orthorhombic KNbO<sub>3</sub> (Amm2, orthorhombic), +1.2% (001) biaxial strain; HSE06; calculated VBM–CBM gap 3.40 eV
monoclinic Ga<sub>2</sub>Hf<sub>2</sub>O<sub>7</sub> (C2/m, monoclinic); evGW@r²SCAN; calculated VBM–CBM gap 5.05 eV
In2AlGaP3As (Cm), -0.5% biaxial strain in the (010) plane; r2SCAN; calculated VBM–CBM gap 1.43 eV
monoclinic YScIn<sub>2</sub>N<sub>4</sub> (C2/m, monoclinic); DD-PBE0; calculated VBM–CBM gap 2.71 eV
trigonal Rh<sub>2</sub>In<sub>2</sub>Sn (P-3m1, trigonal); HSEsol; calculated VBM–CBM gap 0.00 eV
orthorhombic ZnGa<sub>3</sub>Y<sub>4</sub> (Imm2, orthorhombic); HSE06; calculated VBM–CBM gap 0.00 eV
rhombohedral Cs<sub>4</sub>AsI (R-3m, rhombohedral); HSE06; calculated VBM–CBM gap 0.38 eV
Rb3AuCl2 (Immm); DD-r²SCANH; calculated VBM–CBM gap 5.21 eV
tetragonal ordered Ge<sub>0.5</sub>Si<sub>0.5</sub>C (P-4m2, tetragonal); GFN1-xTB (tight binding); calculated VBM–CBM gap 2.22 eV
Cs3RbK2Au3Cl3 (Cm); DD-r²SCANH; calculated VBM–CBM gap 4.50 eV
orthorhombic In<sub>4</sub>GaP<sub>4</sub>As (Imm2, orthorhombic), constrained to the In<sub>4</sub>GaP<sub>4</sub>Sb lattice; HSE06; calculated VBM–CBM gap 0.94 eV
orthorhombic Ba<sub>2</sub>SbAsO<sub>7</sub> (Imma, orthorhombic); HSE06; calculated VBM–CBM gap 2.53 eV